Computed values

DFT-PBEsol run on Mg2Pb3S3Se2 [R-3m], +2% biaxial strain in the (10-10) plane (remark: without LO-TO splitting) finished: top optical phonon = 292 cm-1
HISS run on Hf2Nb2Al3 [P6/mmm] finished: density of states within about 0.2 eV of the Fermi level = 0.440 states/eV per atom
DFT (r2SCAN) run on ordered Zn₀.₂₅Hg₀.₇₅S [P4̄3m, #215] finished: energy of mixing from ZnS and HgS in the F-43m structure = 11.89 meV/atom
DFT-PBEsol run on Mg₂ZnC₃N₆ [C2/m, #12] finished: calculated smallest direct gap = 3.153 eV
r²SCAN-L run on TaWGeSi₃ [P4mm, #99], +1.6% biaxial strain in the (100) plane, other dimensions held finished: density of states within about 0.2 eV of the Fermi level = 0.239 states/eV per atom
hybrid DFT (HSE06) run on SrMgZn [P4/nmm] finished: density of states within about 0.2 eV of the Fermi level = 0.506 states/eV per atom
MACE-MPA-0 (machine-learned potential) run on SrNiZnGe₂ (strontium nickel zinc germanide) [I4mm, #107] finished: lowest optical phonon at the zone centre (negative if imaginary) = 86.76 cm⁻¹
DFT (r2SCAN) run on A15 Mo₃Ir, -2% uniaxial strain along [111] finished: density of states within about 0.2 eV of the Fermi level = 1.038 states/eV per atom, energy relative to the unstrained cell = 5.256 meV/atom, uniaxial stress, positive in tension = -5.442 GPa
DFT-PBEsol run on NaCd2GaSe4 [Pmn21] (remark: doubtful) finished: static permittivity = 9.7
rVV10 run on ordered TiS₁.₅Te₀.₅ [Pmn2₁, #31] finished: volume = 22.6 Å³/atom
r²SCAN+rVV10 run on Pb2SSe [I41/amd], at 2 GPa finished: volume = 26.7 Å³/atom
DD-r²SCANH run on ordered K₀.₂₅Rb₀.₇₅BrF [Amm2, #38] finished: calculated band gap = 5.36 eV
hybrid DFT (HSE06) run on Pb₂HgSSe₂ [P3m1, #156], on the lattice of Cd2HgSSe2 (remark: doubtful: a control may not isolate what it is meant to, or may not be quite as described) finished: calculated smallest direct gap = 0.933 eV
DFT-PBEsol run on ordered In₀.₇₅Al₀.₂₅Bi [P4̄m2, #115] finished: lowest optical phonon at the zone centre (negative if imaginary) = 19.81 cm⁻¹, mean lattice thermal conductivity at 300 K = 3.631 W/(m K), lattice thermal conductivity across the c axis at 300 K = 3.830 W/(m K), lattice thermal conductivity along the c axis at 300 K = 3.232 W/(m K), mean lattice thermal conductivity at 300 K with a single isotope of each element = 3.632 W/(m K)
DFT-PBEsol run on Cu₂SiTe₃ [Cmc2₁, #36] finished: energy of formation = -0.03 eV/atom
hybrid DFT (HSE06) run on Sr₂Y₃ScO₈ (strontium yttrium scandium oxide) [Pmn2₁, #31] finished: volume = 14.0 Å³/atom